Simulation summary

Compound & System & Functional & Remark & Energy barrier measured from the adsorbed state [eV] & Transition-state energy relative to the separated reactants [eV] & ΔE‡_rev (adsorbed products) [eV] & Maximum uphill energy along the full pathway through desorption, from any state to any later one [eV] \\
\hline
hydroxylated (101) surface of α-cristobalite SiO2, 4.9 OH nm⁻², all single silanols & reaction O-VOCl2* + H2O → O-VOCl(OH)* + HCl (co-reactant's ligand exchange; following O-H* + VOCl3 → O-VOCl2* + HCl; the grafted V is bonded to one O of the surface), 1.63 nm² cell & RPBE//r2SCAN+rVV10 & r2SCAN+rVV10 missed its lab check on barriers & 1.18 & 0.84 & 0.61 & 1.18 \\